Simulation summary

Compound; Symmetry; Theory; Result
KSnBr3; Cmcm; hybrid DFT (HSE06); "computed direct band gap 2.89 eV; computed E_g (with SOC) 2.58 eV; computed smallest direct gap including spin–orbit coupling (SOC) 2.73 eV"
Cs₃Eu₄Cl₁₂; Im3̄; r2SCAN+rVV10; DOS at the Fermi level 0.89 per eV per atom
Ti2IrCu; P4/mmm; DFT (r2SCAN); "size of the Cu NMR quadrupolar coupling C_Q 10.0 MHz; highest pure quadrupole resonance frequency of copper 5.01 MHz"
Sc₄Rh₂Pd; R3̄m; DFT (r2SCAN); "Sc 3d orbital occupancy per atom 1.8; occupied Sc 3d band center relative to the Fermi level -2.09 eV; Rh 4d orbital occupancy per atom 8.5; occupied Rh 4d band center relative to the Fermi level -2.76 eV; Pd 4d orbital occupancy per atom 9.3; occupied Pd 4d band center relative to the Fermi level -3.86 eV"
Zr₄Co₂AsP; Pm; DFT (r2SCAN); volume per atom 17 Å^3/atom
Ba3TiBi3; Cmce; r2SCAN+rVV10; "μ_0M_s 0.041 T; electron spin polarisation at ε_F 100 %"
LiNpHfS₄; Imma; DFT (r2SCAN); "Np 6d orbital occupancy per atom 1.9; Np 5f orbital occupancy per atom 4.2; occupied Np 5f band center relative to the Fermi level -0.77 eV; Hf 5d orbital occupancy per atom 2.5; S 3p orbital occupancy per atom 4.7; occupied S 3p band center relative to the Fermi level -3.71 eV"
Ti₂ZnSn; I4/mmm; DFT (r2SCAN); volume per atom 17 Å^3/atom
Rb₃KO₂; C2/m; r2SCAN+rVV10; splitting of the top two valence bands 0.00 eV
LiO₃; Imm2; DFT (r2SCAN); CBM effective mass 4.00 mₑ
Ni₅Pt₂Cu; I4/mmm; DFT (r2SCAN); "interband contribution to ε_2 at 3 eV 11; interband contribution to ε_2 at 5 eV 5.6"
Hf₄RhIr₂; R3̄m; DFT (r2SCAN); "shortest Hf–Ir bond length 2.74 Å; shortest Hf–Rh bond length 2.82 Å"
BaAgAlF₆; P312; DFT (r2SCAN); bulk modulus K 58 GPa
FeH2Br5; P21/m; r2SCAN+U+rVV10; "hole effective mass at 17° from the a axis 1.4 mₑ; b-axis hole effective mass 5.5 mₑ; m_h at 17° to the (001) plane normal 7.0 mₑ"
Ba₃CaGa₄; C2/m; DFT (r2SCAN); E_f -0.4 eV per atom
T′-Nd₂CuO₄; -; r2SCAN+U; "average Nd Bader charge 2.18 e; average Cu Bader charge 1.04 e; average O Bader charge -1.35 e"